Q: What does SevenNet-0 (machine-learned potential) give for Co3 Ni2 Ru2 (#160) (remark: not the ground state)?
A: The compression modulus is 218 GPa.